Q: What does optB86b-vdW on r2SCAN geometries give for Ir on W's site in WSi2 (I4/mmm) (rich limits set by the pure elements or spontaneous vacancies, ignoring other compounds) (remark: not checked against measurements; may not be converged with the cell's size)?
A: The dissolution energy of Ir from bulk Ir (W-rich) is 1.17 eV and the dissolution energy of Ir from bulk Ir (Si-rich) is 0.24 eV.

Task: estimate the DD-PBE0 on HSE06 geometries result for the (H_i–Y_Zr) defect complex in monoclinic zirconium(IV) oxide (charge +1, spin 1/2, about C1 symmetry, nucleus: Y with 7 O at 2.16 to 2.47 Å, part of the defect, 2.47 Å from the atom with the most spin) (remark: a lower, rearranged state exists; the isotropic part lacks core polarization).
Answer: isotropic part of the ⁸⁹Y hyperfine tensor -0.46 MHz and ⁸⁹Y uniaxial hyperfine constant (A∥ − a_iso)/2 -1.97 MHz

Q: What does r2SCAN + harmonic transition-state theory give for V_O near an interface of HfO2/SiO2/Si(110) (0.9 Å into the amorphous HfO2 from interface 2, the first interface of SiO2 with HfO2, total charge +1, reaction: H in the O vacancy → the vacancy + H on a nearby anion) (remark: one path at one site in one model; the products have a lower arrangement; only H's modes are counted; no tunnelling; not checked against measurements)?
A: The reverse H/D kinetic isotope effect at 125 °C is 4.2 and the reverse H/D kinetic isotope effect at 400 °C is 2.5.

Q: What does DFT-HSE06 give for carbon substituting for oxygen together with added hydrogen near the amorphous Al2O3/amorphous InGaZnO4 interface (within non-crystalline InGaZnO4, 1.2 Å from interface no. 1) (remark: one site in one model; this method missed its lab check)?
A: The Fermi contact term of the C-13 hyperfine interaction on the highest-spin-density atom, charge state +4 is 44.8 MHz.

Task: estimate the DFT-r2SCAN result for a Ga atom (bonded to 5 O; 3.93 Å from the defect) at an O vacancy with one H 2.3 Å away (charge +1; as H on metal; the missing O was bonded to 1 In, 1 Ga and 1 Zn; the metals nearest to the vacant site are In at 2.1 Å, Zn at 2.4 Å, Ga at 3.3 Å, In at 3.5 Å and Zn at 3.7 Å) in amorphous InGaZnO4 of low density (5.24 g/cm³) (remark: such values missed their lab check; a learned potential made the glass; includes a lasting rearrangement of the glass).
Answer: nuclear quadrupole coupling constant C_Q of ⁷¹Ga 17.5 MHz and electric-field-gradient (EFG) asymmetry η 0.60

Task: estimate the HSE06 on r2SCAN geometries result for an In atom (bonded to 6 O; 2.61 Å from the defect) at interstitial H (charge +1; as a hydroxyl; nearest metals Ga at 2.4 Å, Ga at 2.5 Å, In at 2.6 Å, In at 2.6 Å and In at 2.7 Å) in amorphous indium-gallium oxide (1:1 In:Ga) (remark: such values missed their lab check, which had only other elements; a learned potential made the glass; the sign means little, as η is near 1).
Answer: C_Q(¹¹⁵In) -267 MHz

Task: estimate the PW6B95-D3(BJ)//ωB97X-D3(BJ) result for the reactant complex of the gas-phase insertion Co(tmeda)Cl2 + SiF2 → Co(SiClF2)(tmeda)Cl (quartet; tmeda: tetramethylethylenediamine) (remark: not checked against measurements).
Answer: enthalpy change from the free reactants at 298 K -59.2 kJ/mol

Task: estimate the RPBE result for one adsorbed Sb atom on an Ti(0001) substrate (remark: not checked against measurements).
Answer: atomic adsorption energy with respect to the isolated atom (negative means binding) -3.954 eV

Q: What does HSE06-D3(BJ)//r2SCAN+rVV10 give for a neutral Al atom on Ge's site in H-covered Ge(111) (1.25 nm² cell) (remark: r2SCAN+rVV10 missed its lab check)?
A: The segregation energy from the eighth atomic layer to the top atomic layer (negative if favourable) is 0.14 eV, the energy of segregation from the 8th to the 2nd atomic layer (negative when favoured) is 0.09 eV, the segregation energy E(L3) − E(L8) is 0.02 eV, the ΔE_seg from layer 8 to layer 4 (negative values favour segregation) is 0.03 eV and the segregation energy from the eighth atomic layer to the top atomic layer, with that site's H gone to the gas as ½ H2 (negative if favourable) is 0.19 eV.

Task: estimate the RPBE//rev-vdW-DF2 result for SiCl2I* dissociation to SiCl2* and I* on NiSi(010) with mixed Ni/Si termination (indexed with b < a < c).
Answer: activation energy from the adsorbed reactant 0.15 eV

Q: What does PBE0-D3(BJ)/SMD//B3LYP-D4 with no outer waters give for the aqueous conversion of [Mo(C2O4)(OH)2(H2O)2] (distorted octahedral, triplet, ligand bound by 2 carboxyl O) to [MoO(C2O4)(H2O)3] (octahedral, singlet, ligand bound by 2 carboxyl O) (balanced by liquid water; ligand, in any protonation state: oxalate) (remark: not checked against measurements)?
A: The standard free energy change ΔG° at 25 °C is 15.2 kJ/mol.

Q: What does rev-vdW-DF2 give for NiCp(NO) adsorbed on Si-terminated NiSi2(111) precovered with 15.6 Ni per nm² (in-plane cell area 1.15 nm²)?
A: The longest intra-adsorbate Ni-C bond length is 2.06 Å, the intra-adsorbate Ni–N bond length is 1.79 Å and the intra-adsorbate N–O bond length is 1.19 Å.